Computed values

* RbK2P [Fm-3m]: HSE ΔHf -0.18 eV/atom
* ordered Sn0.125Si0.375Ge0.5 [P3m1], at a pressure of 1 GPa: GGA-PBEsol volume per atom 22.6 Å³ per atom